Simulation summary

Compound	Case	Functional	Electronic density of states near the Fermi level (within about 0.2 eV) [states/eV per atom]
PtTe	freestanding sheet	rev-vdW-DF2	0.645